compound	case	method	result
intermediate in the aqueous oxidation of the Si-Si bond of SiH2(OH)-Si(GeH3)3 (a cluster model of SiGe) by HO2⁻	3 further explicit waters, etchant at 1 mol/L, multistep oxidation; at this point: adduct	ωB97M-V/SMD//B3LYP-D4	WBI of the Si–Si bond to the leaving group 0.85; net atomic charge of the silicon centre from intrinsic atomic orbitals 0.92 e; net atomic charge of the leaving Si from IAO population analysis -0.11 e
intermediate in the aqueous cleavage of the Si-Si bond of SiH2(OH)-SiH2CH3 (a cluster model of carbon-doped silicon) by HF2⁻	3 further explicit waters, etchant at 1 mol/L, associative path; at this point: adduct	ωB97M-V/SMD//B3LYP-D4	WBI of the Si–Si bond to the leaving group 0.95; net atomic charge of the silicon centre from intrinsic atomic orbitals 0.88 e; net atomic charge of the leaving Si from IAO population analysis 0.56 e; Wiberg bond index of the newly formed Si–F bond 0.35
first transition state in the aqueous cleavage of the Si-Si bond of Si(OH)3-SiH3 (a cluster model of silicon) by F⁻	no further explicit waters, etchant at 1 mol/L, associative path; at this point: Si-F forms	ωB97M-V/SMD//B3LYP-D4	WBI of the Si–Si bond to the leaving group 0.88; net atomic charge of the silicon centre from intrinsic atomic orbitals 1.56 e; net atomic charge of the leaving Si from IAO population analysis 0.28 e; forming-bond Si–F Wiberg index 0.11
first transition state in the aqueous cleavage of the Si-Si bond of SiF-Si across the dimer of a nine-atom cage cut from Si(100) and capped with H (a cluster model of silicon) by F⁻	3 further explicit waters, etchant at 1 mol/L, associative path; at this point: Si-F forms	ωB97M-V/SMD//B3LYP-D4	WBI of the Si–Si bond to the leaving group 0.93; net atomic charge of the silicon centre from intrinsic atomic orbitals 0.72 e; net atomic charge of the leaving Si from IAO population analysis 0.01 e; forming-bond Si–F Wiberg index 0.20
first intermediate in the aqueous cleavage of the Si-Si bond of Si(SiH3)F2-SiH3 (a cluster model of silicon) by OH⁻	3 further explicit waters, etchant at 1 mol/L, associative path; at this point: adduct	ωB97M-V/SMD//B3LYP-D4	WBI of the Si–Si bond to the leaving group 0.91; net atomic charge of the silicon centre from intrinsic atomic orbitals 1.18 e; net atomic charge of the leaving Si from IAO population analysis 0.28 e; Wiberg bond index of the newly formed Si–O bond 0.68
second transition state in the aqueous cleavage of the Si-Si bond of Si(OH)-Si under the dimer of a nine-atom cage cut from Si(100) and capped with H (a cluster model of silicon) by HF2⁻	3 further explicit waters, etchant at 1 mol/L, associative path; at this point: Si-Si breaks	ωB97M-V/SMD//B3LYP-D4	WBI of the Si–Si bond to the leaving group 0.16; net atomic charge of the silicon centre from intrinsic atomic orbitals 1.10 e; net atomic charge of the leaving Si from IAO population analysis -0.31 e
Si(SiH₃)(CH₃)(OH)-SiH₃(aq)	starting species, no attack yet on the dash-marked bond	ωB97M-V/SMD//B3LYP-D4	WBI of the Si–Si bond to the leaving group 0.94; net atomic charge of the silicon centre from intrinsic atomic orbitals 0.92 e; net atomic charge of the leaving Si from IAO population analysis 0.33 e; E_HOMO -9.050 eV; LUMO energy level (E_LUMO, potentially a diffuse state) 0.894 eV
first intermediate in the aqueous cleavage of the Si-Si bond of Si(OH)F-Si on an edge of a ten-atom cage cut from silicon and capped with H, as on a (100) face (a cluster model of silicon) by HF2⁻	3 further explicit waters, etchant at 1 mol/L, associative path; at this point: adduct	ωB97M-V/SMD//B3LYP-D4	WBI of the Si–Si bond to the leaving group 0.90; net atomic charge of the silicon centre from intrinsic atomic orbitals 1.21 e; net atomic charge of the leaving Si from IAO population analysis -0.02 e